DFT results

[r²SCAN on HSE06 geometries] monoclinic ZrO2 in P21/c, Si on Zr's site next to a vacancy of O, charge -1, spin 1/2, on the O site with 3 Zr at a mean 2.09 Å, about C1 symmetry, nucleus: Zr with 6 O at 2.03 to 2.20 Å, 3.45 Å from the atom with the most spin: quadrupolar coupling constant of ⁹¹Zr = -67.5 MHz, spin-up minus spin-down electron count in the atom's Voronoi cell = 0.033 electrons